Simulation summary

compound, case, theory, remark, result
substitutional N on one Si site 5.6 Å below the Si-terminated ZrSi2(021) surface, axes c < a < b, RPBE on rescaled rev-vdW-DF2 geometries, the same calculation in rev-vdW-DF2 missed its lab check on pure metals, "substitutional impurity formation energy (μ_N set by gaseous NH3 minus 3/2 H2, μ_Si by bulk solid Si) 2.72 eV"
substitutional N impurity at a lattice site 4.3 Å beneath the (111) surface of Rh, N shifts off the site during geometry optimization, RPBE on rescaled rev-vdW-DF2 geometries, the same calculation in rev-vdW-DF2 missed its lab check on pure metals, "substitutional impurity formation energy (μ_N set by gaseous NH3 minus 3/2 H2, μ_Rh by bulk solid Rh) 3.88 eV"
Al/Sc-terminated Al3Sc(111) with one Sc atom 0.2 Å below the surface replaced by Mg, -, RPBE on rescaled rev-vdW-DF2 geometries, the same calculation in rev-vdW-DF2 missed its lab check on pure metals, "energy to replace one scandium atom with magnesium using the elemental solids as reservoirs 1.33 eV; seg. energy (ref. like site at depth 4.9 Å, negative favors this site) -0.70 eV"
As in place of one Mo atom 0.7 Å below the Mo(111) surface, -, BEEF-vdW on rescaled rev-vdW-DF2 geometries, the same calculation in rev-vdW-DF2 missed its lab check on pure metals, "substitutional impurity formation energy (μ_As set by gaseous AsH3 minus 3/2 H2, μ_Mo by bulk solid Mo) -1.72 eV; seg. energy (ref. like site at depth 5.2 Å, negative favors this site) -1.73 eV"
F in place of one Si atom 5.1 Å below the Si/Ti-terminated Ti5Si3(0001) surface, F relaxes off the site, rev-vdW-DF2, "this method missed its lab check on pure metals; run without spin, though it may be magnetic", formation energy of substitutional F on the Si site relative to HF(g) − 1/2 H2(g) and Si(s) 2.25 eV
substitutional Al at the Ti site 1.0 Å below the Si-terminated C54-TiSi2(111) surface, lattice parameters a < b < c, BEEF-vdW on rescaled rev-vdW-DF2 geometries, the same calculation in rev-vdW-DF2 missed its lab check on pure metals; the clean surface is partly reconstructed, "energy to replace one titanium atom with aluminum using the elemental solids as reservoirs 1.85 eV; seg. energy (ref. like site at depth 4.7 Å, negative favors this site) -1.08 eV"
Br in place of one Co atom 3.0 Å below the Co/Si-terminated CoSi(100) surface, -, BEEF-vdW on rescaled rev-vdW-DF2 geometries, "the same calculation in rev-vdW-DF2 missed its lab check on pure metals; the clean slab may be magnetic; metastable, as a structure with a displaced host atom lies over 1 eV lower", "formation energy of substitutional Br on the Co site, with μ_Br from gas-phase HBr − ½ H2 and μ_Co from ferromagnetic bulk Co 6.40 eV"
substitutional Mg impurity at a lattice site 4.5 Å beneath the (0001) surface of Ti, -, BEEF-vdW on rescaled rev-vdW-DF2 geometries, "the same calculation in rev-vdW-DF2 missed its lab check on pure metals; magnetic, but relaxed without spin", energy to replace one titanium atom with magnesium using the elemental solids as reservoirs 0.43 eV
CoSi2(111) slab with one Ge atom substituted at the Co site 3.8 Å below its Si-terminated surface, -, RPBE on rescaled rev-vdW-DF2 geometries, the same calculation in rev-vdW-DF2 missed its lab check on pure metals; the thin clean slab is slightly more stable with its upper planes slid, E_f(Ge_Co) vs. solid Ge and FM bulk Co 2.32 eV
O-substituted CoAl(110) (one Al replaced in the terminating Al/Co plane), O shifts off the site during geometry optimization, rev-vdW-DF2, "this method missed its lab check on pure metals; metastable, as the impurity lies lower away from the site", "O_Al defect formation energy with chemical potentials from gas-phase H2O minus H2 for O and the elemental solid for Al 2.47 eV; seg. energy (ref. like site at depth 4.1 Å, negative favors this site) -1.85 eV"
substitutional Ta on one Si site 4.2 Å below the Si-terminated TaSi2(10-12) surface, -, RPBE on rescaled rev-vdW-DF2 geometries, the same calculation in rev-vdW-DF2 missed its lab check on pure metals, energy to replace one silicon atom with tantalum using the elemental solids as reservoirs 1.78 eV
single W_Ru defect on a site 2.3 Å under the stepped (10-15) surface of Ru, -, RPBE on rescaled rev-vdW-DF2 geometries, the same calculation in rev-vdW-DF2 missed its lab check on pure metals, "energy to replace one ruthenium atom with tungsten using the elemental solids as reservoirs -0.60 eV; seg. energy (ref. like site at depth 3.9 Å, negative favors this site) -0.26 eV"
F in place of one Si atom 2.5 Å below the Ni/Si-terminated NiSi(111) surface, axes b < a < c, r2SCAN+rVV10 on rescaled rev-vdW-DF2 geometries, the same calculation in rev-vdW-DF2 missed its lab check on pure metals, "formation energy of substitutional F on the Si site relative to HF(g) − 1/2 H2(g) and Si(s) 2.73 eV; seg. energy (ref. like site at depth 4.9 Å, negative favors this site) 0.07 eV"
Al in place of one Cu atom 3.5 Å below the Al-terminated θ-CuAl2(001) surface, -, BEEF-vdW on rescaled rev-vdW-DF2 geometries, the same calculation in rev-vdW-DF2 missed its lab check on pure metals, energy to replace one copper atom with aluminum using the elemental solids as reservoirs 0.81 eV
NbSi2(10-12) slab with one Al atom substituted at the Nb site 3.3 Å below its Si-terminated surface, -, r2SCAN+rVV10 on rescaled rev-vdW-DF2 geometries, the same calculation in rev-vdW-DF2 missed its lab check on pure metals, "energy to replace one niobium atom with aluminum using the elemental solids as reservoirs 2.83 eV; seg. energy (ref. like site at depth 4.1 Å, negative favors this site) -0.47 eV"
Mo/Si-terminated tetragonal MoSi2(110) with one Si atom 2.3 Å below the surface replaced by As, -, r2SCAN+rVV10 on rescaled rev-vdW-DF2 geometries, the same calculation in rev-vdW-DF2 missed its lab check on pure metals, "substitutional impurity formation energy (μ_As set by gaseous AsH3 minus 3/2 H2, μ_Si by bulk solid Si) 0.16 eV; seg. energy (ref. like site at depth 4.5 Å, negative favors this site) -0.04 eV"